Computed values

H3O⁺-assisted hydrolysis of Sn(OH)2F–OSn(OH)3 (a cluster mimicking SnO2) at the Sn–O bond in water, 3 additional explicit water molecules, 1 M etchant, hydrolysis
functional: LC-ωPBE-D3(BJ)/SMD//B3LYP-D4
remark: this method missed its lab check; includes the metal's uptake of water; the metal may hold too few waters; forms with a further bridge, which can be much lower, were left out
relative Gibbs energy of the pre-reactive complex (25 °C, separated reactants as zero): -105.0 kJ mol⁻¹
ΔG(separated reactants → TS) at 25 °C for Sn–O rupture: -53.3 kJ mol⁻¹

In-O bond breaking by HF(aq) plus H3O⁺(aq) in In2O3 modeled as an InCl2(H2O)-OIn(OH)2(H2O) cluster, pathway with the new ligand coordinating to the metal first, 3 additional explicit waters, preformed etchant complex at 1 mol/L
functional: ωB97M-V/SMD//B3LYP-D4
remark: this method missed its lab check; the change with temperature is unreliable; the metal has fewer neighbors than in many solids, so may react far more easily than its film; the metal may hold too few waters; ωB97M-V's barriers on metals are below measured ones; forms with a further bridge, which can be much lower, were left out
Gibbs energy of activation at 80 °C taken as the largest increase from the reactants or any preceding minimum: 47.3 kJ mol⁻¹
base-10 logarithm of the per-bond Eyring rate in s⁻¹ at 80 °C and a pre-associated etchant concentration of 1 mol L⁻¹: 5.9

gaseous B2Cl4, name: diboron tetrachloride
functional: G0W0@ωB97X-D3(BJ)//ωB97X-D3(BJ)
ionization energy of occupied level 7, counted from the highest, degenerate levels grouped: 15.2 eV
ionization energy of occupied level 8, counted from the highest, degenerate levels grouped: 16.9 eV
ionization energy of occupied level 9, counted from the highest, degenerate levels grouped: 18.4 eV

H-terminated Si(110) (apart from the reaction site), band of the Ge-Cl stretch of Cl bonded to Ge (one mode per cell) at the reacting site before the step Cl* + H* → HCl(g) (at two top atoms that face each other across a trough (Ge-Cl and Ge-H)), slab model with a cell area of 1.3 nm²
functional: rev-vdW-DF2
harmonic normal-mode frequency: 350 cm-1

β-gallia, K_Ga center, charge +2, spin 2, on the Ga site with 4 O at a mean 1.84 Å, about C1 symmetry, nucleus: K with 5 O at 2.23 to 3.12 Å, part of the defect, 2.23 Å from the atom with the most spin
functional: HSE06
remark: a lower, rearranged state exists; the ground state is unsure; the isotropic part lacks core polarization
potassium-39 hyperfine principal value, smallest by magnitude: 9.75 MHz
second-largest-magnitude principal hyperfine constant of ³⁹K: 12.6 MHz
principal hyperfine constant A of ³⁹K with the greatest absolute value: 14.9 MHz

bond scission in Ta(CH2)(CH3)* to give Ta(CH3)* and CH2* on the N-terminated ε-TaN(10-11) slab
functional: harmonic transition-state theory on optB88-vdW//rev-vdW-DF2
remark: the same calculation in rev-vdW-DF2 missed its lab check on barriers
lg(k_fwd/s⁻¹) at 200 °C: 7.8
lg(k_fwd/s⁻¹) at 300 °C: 8.9
lg(k_fwd/s⁻¹) at 400 °C: 9.7
log10 of the backward rate constant in site⁻¹ s⁻¹ at 300 °C and unit coverages: 8.8

hexagonal VN (vanadium(III) nitride) (P-6m2, no. 187), Re_i migration
functional: PBEsol on r2SCAN geometries
remark: not checked against measurements; a lower path may be missing
Em (3D): 2.68 eV
dissolution energy of Re at the rate-limiting saddle point (reference: bulk rhenium): 14.29 eV

amorphous MgSiO3, one Kr atom, at one cell's lowest site, centred 2.61 Å from the nearest atom of the undisturbed glass, closest contact Kr to Mg 2.64 Å
functional: r2SCAN+rVV10
remark: not checked against measurements; a learned potential made the glass; bonds of the glass change
E_sol (vs. free gas, < 0 if bound): 0.64 eV
ZPE correction to the solution energy: 0.02 eV

OH-terminated α-cristobalite SiO2(101), 4.9 single SiOH/nm², reaction O-Sb(NMe2)2* + H2O + H2O → O-Sb(NMe2)(OH)* + HNMe2 + H2O (co-reactant's ligand exchange; following O-H* + Sb(NMe2)3 → O-Sb(NMe2)2* + HNMe2; the grafted Sb is bonded to one O of the surface), 1.63 nm² simulation cell
functional: ωB97M-V//r2SCAN+rVV10
remark: r2SCAN+rVV10 missed its lab check on barriers
forward reaction barrier from the adsorbed state: 0.60 eV
ΔETS with reactants at infinite separation as reference: -0.47 eV
reverse reaction barrier relative to the adsorbed product state: 0.56 eV
overall activation energy, largest rise from any state to a later one, with desorption included: 0.92 eV

4H-carborundum (P6_3mc, no. 186), Sc_Si-Mg_Si associate, 4H polytype, charge +1, spin 2, on the hexagonal site of Si and the quasi-cubic site of Si, about Cs symmetry, nucleus: C with 4 Si at 1.87 to 1.90 Å, 2.8 Å from the atom with the most spin, mean of 2 alike
functional: r2SCAN on HSE06 geometries
remark: the ground state is unsure; in a test radical the isotropic part was over 25% off the all-electron value
isotropic ¹³C hyperfine coupling constant: 5.13 MHz
¹³C anisotropic hyperfine parameter b (A∥ = a + 2b): 1.85 MHz

TaN/o-Hf0.5Zr0.5O2/TaN stack in short circuit ((001)-oriented Pca2_1 film, Ta-terminated (111) electrodes), 8 cation layers, ordered alloy, rock-salt TaN pseudomorphic to the film, abrupt, single domain, P = 0 for cubic fluorite, 1/2 O vacancy per outermost top-interface cation, P pointing away from the top interface
functional: r2SCAN+rVV10
remark: not checked against measurements; an electrode reconstructed; an electrode reconstructed in the reference capacitor; includes any change in the interface's reconstruction
energy relative to the stoichiometric interface (O2 reference at 0 K, uncorrected): 5.27 eV per O removed

isolated Mg adatom on a 1T-SnS2 monolayer, adsorbate–surface reactions permitted
functional: r2SCAN+rVV10
remark: this method missed its lab check; it reacts with the surface, and a lower structure may well be missing
adatom binding energy Eb, free-atom reference (positive = bound): 2.36 eV